amorphous indium-gallium oxide (1:2 In:Ga), O atom (bonded to 2 In and 2 Ga; to 1 In and 2 Ga without the defect; 3.64 Å from the defect) at an O vacancy holding one H (charge -1; as H on metal; the missing O was bonded to 2 In and 1 Ga; nearest metals In at 1.6 Å, Ga at 1.8 Å, In at 2.5 Å, Ga at 3.1 Å and Ga at 3.3 Å) | LAK on r2SCAN geometries (remark: such values missed their lab check; a learned potential made the glass; metals trap two of the electrons, and in HSE06 such forms are almost never as stable as charge +1) | ¹⁷O NMR quadrupolar coupling parameter C_Q -3.18 MHz
In-Ga-Zn oxide (amorphous, 1:4:1 metal atomic ratio), O atom (bonded to 3 Ga at 1.86 to 1.96 Å), sample 3, generated by quenching, no defect introduced | HSE06 on r2SCAN geometries (remark: such values missed their lab check; a learned potential made the glass) | ¹⁷O NMR quadrupolar coupling parameter C_Q 4.62 MHz
amorphous In-Zn oxide (In:Zn = 5:1), O atom (bonded to 4 In; 3.19 Å from the defect) at an O vacancy with one H 3.7 Å away (charge -1; as H on metal; the missing O was bonded to 3 In; the metals nearest to the vacant site are In at 1.9 Å, In at 2.0 Å, In at 2.4 Å, In at 2.7 Å and Zn at 4.0 Å) | r2SCAN (remark: such values missed their lab check; a learned potential made the glass; the structure isn't a minimum in HSE06; it may ionize in a larger cell; metals trap two of the electrons, and in HSE06 such forms are almost never as stable as charge +1; the sign means little, as η is near 1) | ¹⁷O NMR quadrupolar coupling parameter C_Q -2.19 MHz | quadrupole asymmetry parameter η 0.96
amorphous indium-zinc oxide (1:3 In:Zn), O atom (bonded to 4 Zn; 2.52 Å from the defect) at interstitial H (charge -1; as H on metal; nearest metals Zn at 1.5 Å, Zn at 1.8 Å, Zn at 2.1 Å, Zn at 2.7 Å and Zn at 3.1 Å) | HSE06 on r2SCAN geometries (remark: such values missed their lab check; a learned potential made the glass; usually not the lowest form at this charge) | ¹⁷O NMR quadrupolar coupling parameter C_Q 2.16 MHz
amorphous indium-gallium oxide (2:1 In:Ga), O atom (bonded to 3 In and 1 Ga at 1.87 to 2.43 Å), sample 8, generated by quenching, no defect introduced | r2SCAN (remark: such values missed their lab check; a learned potential made the glass) | ¹⁷O NMR quadrupolar coupling parameter C_Q -2.99 MHz | quadrupole asymmetry parameter η 0.36
amorphous gallium-zinc oxide (2:1 Ga:Zn), O atom (bonded to 3 Ga; 3.66 Å from the defect) at an O vacancy holding two H (charge +2; as one H on metal and a hydroxyl; the missing O was bonded to 2 Ga and 2 Zn; nearest metals Ga at 1.9 Å, Zn at 1.9 Å, Ga at 2.4 Å, Zn at 2.5 Å and Zn at 3.3 Å) | LAK on r2SCAN geometries (remark: such values missed their lab check; a learned potential made the glass) | ¹⁷O NMR quadrupolar coupling parameter C_Q 4.76 MHz
In-Ga-Zn oxide (amorphous, 2:1:3 metal atomic ratio), O atom (bonded to 2 In and 2 Zn; 3.07 Å from the defect) at an O vacancy (charge 0; the missing O was bonded to 1 Ga and 3 Zn; nearest metals Ga at 1.6 Å, Zn at 1.7 Å, Zn at 1.9 Å, Zn at 2.4 Å and Zn at 3.4 Å) | HSE06 on r2SCAN geometries (remark: such values missed their lab check; a learned potential made the glass) | ¹⁷O NMR quadrupolar coupling parameter C_Q 2.63 MHz
Ga2O3 (amorphous), O atom (bonded to 3 Ga; 3.69 Å from the defect) at an O vacancy (charge +2; the missing O was bonded to 2 Ga; nearest metals Ga at 2.5 Å, Ga at 2.9 Å, Ga at 3.2 Å, Ga at 3.4 Å and Ga at 3.6 Å) | LAK on r2SCAN geometries (remark: such values missed their lab check; a learned potential made the glass; includes a lasting rearrangement of the glass) | ¹⁷O NMR quadrupolar coupling parameter C_Q 3.97 MHz
amorphous gallium-zinc oxide (1:2 Ga:Zn), O atom (bonded to 1 Ga and 2 Zn at 1.82 to 2.00 Å), sample 3, generated by quenching, no defect introduced | r2SCAN (remark: such values missed their lab check; a learned potential made the glass) | ¹⁷O NMR quadrupolar coupling parameter C_Q -4.70 MHz | quadrupole asymmetry parameter η 0.88
In-Ga-Zn oxide (amorphous, 1:2:1 metal atomic ratio), O atom (bonded to 1 In, 1 Ga and 1 Zn; 2.87 Å from the defect) at interstitial H (charge -1; as H on metal; nearest metals Zn at 1.7 Å, Ga at 1.9 Å, Zn at 2.4 Å, Ga at 2.5 Å and In at 3.4 Å) | LAK on r2SCAN geometries (remark: such values missed their lab check; a learned potential made the glass; usually not the lowest form at this charge) | ¹⁷O NMR quadrupolar coupling parameter C_Q 3.73 MHz
amorphous In-Zn oxide (In:Zn = 2:1), O atom (bonded to 4 In; 3.55 Å from the defect) at interstitial H (charge -1; as H on metal; nearest metals In at 1.9 Å, In at 2.0 Å, Zn at 2.9 Å, In at 3.1 Å and In at 3.1 Å) | r2SCAN (remark: such values missed their lab check; a learned potential made the glass; usually not the lowest form at this charge; the sign means little, as η is near 1) | ¹⁷O NMR quadrupolar coupling parameter C_Q 0.63 MHz | quadrupole asymmetry parameter η 0.95
amorphous In-Ga-Zn oxide (In:Ga:Zn = 2:3:1), O atom (bonded to 1 In and 2 Ga at 1.84 to 2.14 Å), defect-free, quenched sample 8 | HSE06 on r2SCAN geometries (remark: such values missed their lab check; a learned potential made the glass) | ¹⁷O NMR quadrupolar coupling parameter C_Q 5.66 MHz
In-Ga-Zn oxide (amorphous, 1:1:4 metal atomic ratio), O atom (bonded to 4 Zn; 3.16 Å from the defect) at interstitial H (charge +1; as a hydroxyl; nearest metals Zn at 2.4 Å, Zn at 2.4 Å, Zn at 2.5 Å, Zn at 2.7 Å and In at 2.7 Å) | r2SCAN (remark: such values missed their lab check; a learned potential made the glass; the sign means little, as η is near 1) | ¹⁷O NMR quadrupolar coupling parameter C_Q 2.07 MHz | quadrupole asymmetry parameter η 0.97
amorphous indium-gallium oxide (1:1 In:Ga), O atom (bonded to 3 In and 1 Ga; 3.62 Å from the defect) at interstitial H (charge +1; as a hydroxyl; nearest metals In at 2.7 Å, In at 2.7 Å, In at 2.8 Å, Ga at 3.0 Å and Ga at 3.4 Å) | r2SCAN (remark: such values missed their lab check; a learned potential made the glass) | ¹⁷O NMR quadrupolar coupling parameter C_Q -2.61 MHz | quadrupole asymmetry parameter η 0.74
amorphous In-Ga oxide (In:Ga = 3:1), O atom (bonded to 5 In at 2.23 to 2.56 Å), defect-free, quenched sample 5 | r2SCAN (remark: such values missed their lab check; a learned potential made the glass) | ¹⁷O NMR quadrupolar coupling parameter C_Q -1.38 MHz | quadrupole asymmetry parameter η 0.52
In-Ga-Zn oxide (amorphous, 2:1:2 metal atomic ratio), O atom (bonded to 1 In and 3 Zn at 1.91 to 2.06 Å), sample 6, generated by quenching, no defect introduced | r2SCAN (remark: such values missed their lab check; a learned potential made the glass) | ¹⁷O NMR quadrupolar coupling parameter C_Q 2.87 MHz | quadrupole asymmetry parameter η 0.76
In-Ga-Zn oxide (amorphous, 1:3:6 metal atomic ratio), O atom (bonded to 1 In and 3 Zn; 3.70 Å from the defect) at interstitial H (charge +1; as a hydroxyl; nearest metals Ga at 2.5 Å, Zn at 2.6 Å, In at 3.0 Å, Zn at 3.0 Å and Zn at 3.1 Å) | r2SCAN (remark: such values missed their lab check; a learned potential made the glass) | ¹⁷O NMR quadrupolar coupling parameter C_Q 1.07 MHz | quadrupole asymmetry parameter η 0.39
In-Ga-Zn oxide (amorphous, 3:2:1 metal atomic ratio), O atom (bonded to 2 In and 1 Ga; 3.44 Å from the defect) at an O vacancy (charge 0; the missing O was bonded to 1 In, 1 Ga and 1 Zn; nearest metals In at 1.8 Å, Ga at 2.5 Å, Zn at 2.6 Å, Zn at 2.7 Å and In at 3.3 Å) | HSE06 on r2SCAN geometries (remark: such values missed their lab check; a learned potential made the glass; it may ionize in a larger cell) | ¹⁷O NMR quadrupolar coupling parameter C_Q 5.90 MHz
In-Ga-Zn oxide (amorphous, 1:1:2 metal atomic ratio), O atom (bonded to 1 Ga and 2 Zn; 3.73 Å from the defect) at interstitial H (charge +1; as a hydroxyl; nearest metals Ga at 2.4 Å, Zn at 2.5 Å, Ga at 2.7 Å, Zn at 2.8 Å and In at 2.9 Å) | HSE06 on r2SCAN geometries (remark: such values missed their lab check; a learned potential made the glass) | ¹⁷O NMR quadrupolar coupling parameter C_Q 4.89 MHz
amorphous In-Ga-Zn oxide (In:Ga:Zn = 2:1:1), O atom (neighbours In at 2.00 Å (which has 4 O), In at 2.08 Å (6 O), In at 2.14 Å (4 O); 3.24 Å from the defect) at an O vacancy holding one H (charge -1; as H on metal; the missing O was bonded to 3 In and 1 Zn; nearest metals Zn at 1.7 Å, In at 1.9 Å, In at 2.0 Å, In at 2.4 Å and Ga at 3.7 Å) | LAK on r2SCAN geometries (remark: such values missed their lab check; a learned potential made the glass; it may ionize in a larger cell; metals trap two of the electrons, and in HSE06 such forms are almost never as stable as charge +1; the sign means little, as η is near 1) | ¹⁷O NMR quadrupolar coupling parameter C_Q -5.17 MHz | quadrupole asymmetry parameter η 0.89
amorphous gallium-zinc oxide (5:1 Ga:Zn), O atom (bonded to 3 Ga and 1 Zn; to 2 Ga and 1 Zn without the defect; 2.42 Å from the defect) at an O vacancy holding one H (charge -1; as H on metal; the missing O was bonded to 2 Ga and 1 Zn; nearest metals Ga at 1.6 Å, Ga at 1.6 Å, Zn at 2.3 Å, Ga at 2.9 Å and Ga at 3.1 Å) | r2SCAN (remark: such values missed their lab check; a learned potential made the glass; metals trap two of the electrons) | ¹⁷O NMR quadrupolar coupling parameter C_Q 3.74 MHz | quadrupole asymmetry parameter η 0.54
In-Ga-Zn oxide (amorphous, 5:1:6 metal atomic ratio), O atom (bonded to 2 In and 2 Zn; 3.69 Å from the defect) at an O vacancy with one H 2.5 Å away (charge -1; as H on metal; the missing O was bonded to 3 In; the metals nearest to the vacant site are In at 1.9 Å, In at 2.2 Å, In at 2.4 Å, In at 2.5 Å and Ga at 3.6 Å) | LAK on r2SCAN geometries (remark: such values missed their lab check; a learned potential made the glass; it may ionize in a larger cell; metals trap two of the electrons, and in HSE06 such forms are almost never as stable as charge +1; includes a lasting rearrangement of the glass) | ¹⁷O NMR quadrupolar coupling parameter C_Q -1.93 MHz
In-Ga-Zn oxide (amorphous, 3:1:1 metal atomic ratio), O atom (bonded to 2 In and 2 Zn at 1.96 to 2.21 Å), sample 5, generated by quenching, no defect introduced | HSE06 on r2SCAN geometries (remark: such values missed their lab check; a learned potential made the glass) | ¹⁷O NMR quadrupolar coupling parameter C_Q 1.92 MHz
amorphous Ga-Zn oxide (Ga:Zn = 1:1), O atom (bonded to 1 Ga and 2 Zn; 3.90 Å from the defect) at interstitial H (charge +1; as a hydroxyl; nearest metals Ga at 2.4 Å, Ga at 2.4 Å, Zn at 2.5 Å, Zn at 2.6 Å and Zn at 2.9 Å) | r2SCAN (remark: such values missed their lab check; a learned potential made the glass; the sign means little, as η is near 1) | ¹⁷O NMR quadrupolar coupling parameter C_Q 4.50 MHz | quadrupole asymmetry parameter η 0.94